Simulation summary

[r2SCAN on HSE06 geometries] zinc-blende InP, Ga_P, charge -1, spin 1/2, about C1 symmetry, nucleus: P with 4 In at 2.56 to 2.57 Å, 4.24 Å from the atom with the most spin (remark: the isotropic part lacks core polarization): isotropic component of the phosphorus-31 hyperfine tensor = 69.8 MHz, ³¹P anisotropic hyperfine coupling constant b (A∥ = a + 2b) = 19.1 MHz
[DD-PBE0 on HSE06 geometries] zinc-blende GaP in F-43m, As_Ga, charge -1, spin 1/2, about C3v symmetry, nucleus: P with 3 Ga at 2.33 to 2.35 Å and 1 As at 2.42 Å, 2.42 Å from the atom with the most spin, mean of 3 alike (remark: a mean over unlike nuclei or directions; the isotropic part lacks core polarization): isotropic component of the phosphorus-31 hyperfine tensor = 84.8 MHz, ³¹P anisotropic hyperfine coupling constant b (A∥ = a + 2b) = 38.6 MHz